First-principles data

Calculations on Be-doped rock-salt MgO (6 Be replacing Mg in 16 formula units) (single SQS, zero stress, space group P1, pseudocubic axes with a ≤ b ≤ c) with DFT-PBEsol (remark: the same calculation in r2SCAN+rVV10 missed its lab check; the rock-salt cell is probably only metastable; the rock-salt cell is far from its ideal form) yield a soft-mode frequency along a of 536 cm-1, a soft-mode frequency along b of 677 cm-1, a soft-mode frequency along c of 133 cm-1, a soft-mode share of the ionic permittivity along a of 0.10 and a soft-mode share of the ionic permittivity along b of 0.13.

With rev-vdW-DF2, we obtain for Ru(acac)2(CO)2 adsorbed on Ru(10-15) precovered with 5.9 CO per nm² (1.69 nm² cell, acac: acetylacetonate) a net Bader charge on the adsorbate of -0.35 e, a work function change on adsorption of -1.73 eV and a highest harmonic wavenumber of the adsorbate of 3110 cm-1.